compound  case  method  remark  result
a-O-Zn-Sn (20 at.% Zn and 20 at.% Sn, balance O)  H$_\text{O}$ defect, average over sites  DFT (r2SCAN)  the same calculation in HSE06 failed its lab check; a learned potential made the glass; only 2 of 6 sites gave a value  (+/0) thermodynamic transition level above the valence band edge 2.07 eV; (0/-) thermodynamic transition level above the valence band edge 1.27 eV
Co-P metallic glass (25 at.% P, balance Co)  -  DFT (r2SCAN)  a learned potential made the glass; this method failed its lab check  vibrational thermal conductivity κ$_{vib}$ (300 K) 0.83 W/(m K)
a-Sb$_{0.59}$Se$_{0.41}$  -  r2SCAN+rVV10  a learned potential made the glass; this method failed its lab check; its conductivities tend to be low  Allen–Feldman thermal conductivity κ$_{AF}$ at T = 100 K 0.148 W/(m K); Allen–Feldman thermal conductivity κ$_{AF}$ at T = 150 K 0.155 W/(m K); Allen–Feldman thermal conductivity κ$_{AF}$ at T = 200 K 0.158 W/(m K); Allen–Feldman thermal conductivity κ$_{AF}$ at T = 250 K 0.159 W/(m K); Allen–Feldman thermal conductivity κ$_{AF}$ at T = 400 K 0.161 W/(m K); Allen–Feldman thermal conductivity κ$_{AF}$ at T = 500 K 0.161 W/(m K)
a-Te$_{0.88}$Ga$_{0.12}$  -  r2SCAN+rVV10  a learned potential made the glass; this method failed its lab check; its conductivities tend to be low  κ$_{AF}$(300 K) 0.134 W/(m K); thermal diffusivity coefficient at 300 K 0.118 mm²/s